{"formula": "NaBGeO4(100) surface", "sg": "I-4, #82", "case": "film 12.1 angstroms in thickness", "xc": "LAK", "computed energy band gap [eV]": 2.88}
{"formula": "Hf3TiS2Se6", "sg": "C2/m, #12", "case": "two-dimensional crystal, 1 ML", "xc": "optPBE-vdW", "EA [eV]": 5.45}